Calculated properties

CsCl-type TlBr in Pm-3m; SCAN (remark: doubtful: it includes the strain energy of another functional's geometry); heat of formation: -1.00 eV atom⁻¹; vs measured: formation enthalpy -41.2 kcal/mol (298 K)
ScYO₃ in P3m1, under 10 GPa pressure; B3PW91; computed bandgap energy: 5.77 eV; vs measured: ScYO3 (amorphous): band gap 6.0 eV (film)